DFT results

LaOsI (R-3m) | r2SCAN+rVV10 | density 7.96 g/cm³ | energy above competing phases 58 meV/atom | cohesive energy 5.66 eV/atom | states at Fermi level 0.43 per eV per atom
Lu3Ni2Ir4B3 (C222) | r2SCAN | net magnetic moment 0.00 μB/atom
Mg2ZnBN3 (Pmmm) | r2SCAN+rVV10 | density 3.16 g/cm³ | cohesive energy 4.39 eV/atom
CaBe2N2 (I4/mcm) | r2SCAN | mass of the electrons' large polaron 0.684 mₑ | Fröhlich coupling α of the electrons 1.47 | binding of the electrons' large polaron 102.6 meV | Fröhlich coupling α of the holes 4.05 | binding of the holes' large polaron 283.1 meV | mean energy of the longitudinal polar phonons 67 meV